Calculated properties

GaNbO4 in Pnc2, (010) surface, 9.3 Å film by GGA-PBEsol -> surface energy 1.41 J/m^2
HfNi2Si2 (hafnium nickel silicide) in #129, (100) surface plane, film thickness 7.4 Å by LDA (remark: doubtful: it includes the strain energy of another functional's geometry) -> surface energy 2.38 J/m^2
(001) NbSeI surface in #216, film thickness 10.7 Å by r²SCAN (remark: doubtful: the reference from which the result counts may be unsound) -> surface energy 0.10 J/m^2
(11-20) intermetallic RuNi2Cu2 surface in #166, film thickness 7.7 Å by HSE06 (remark: doubtful: it includes the strain energy of another functional's geometry) -> surface energy 2.16 J/m^2
(100) Cd2OSe surface in #62, film thickness 12.0 Å by PBEsol+D3 (remark: doubtful: it includes the strain energy of another functional's geometry) -> surface energy 0.74 J/m^2
Mn5Ir in P-62m, (10-10) surface, 7.6 Å film by r²SCAN (remark: doubtful: it includes the strain energy of another functional's geometry) -> surface energy 3.35 J/m^2
(100) intermetallic Hf8Sn surface in #139, film thickness 9.5 Å by r²SCAN -> surface energy 2.15 J/m^2
K6O2Se in P-31m, (11-20) surface, 10.3 Å film by HSE06 -> surface energy 0.27 J/m^2
(100) HgCd4S4Te surface in #44, film thickness 6.4 Å by r2SCAN+rVV10 (remark: doubtful: it includes the strain energy of another functional's geometry) -> surface energy 0.49 J/m^2
TiAl in R-3m, (10-11) surface, 10.0 Å film by r²SCAN -> surface energy 1.53 J/m^2
(10-10) intermetallic FeCo5 surface in #189, film thickness 3.7 Å by EAM (force field) -> surface energy 2.24 J/m^2
(010) Mn2ScYCSi2 surface in #8, film thickness 3.7 Å by GGA-PBEsol -> surface energy 2.27 J/m^2
Gd2CoAl4Ge2 in I4/mmm, (100) surface, 8.2 Å film by GGA-PBEsol -> surface energy 1.55 J/m^2
(110) intermetallic Ti2In3 surface in #83, film thickness 9.5 Å by LDA (remark: doubtful: it includes the strain energy of another functional's geometry) -> surface energy 1.52 J/m^2
NaO (sodium oxide) in #194, (11-20) surface plane, film thickness 9.2 Å by MACE-MPA-0 (machine-learned potential) -> surface energy 0.70 J/m^2
(10-10) Sc3As2S surface in #164, film thickness 13.1 Å by r2SCAN+D3(BJ) -> surface energy 2.22 J/m^2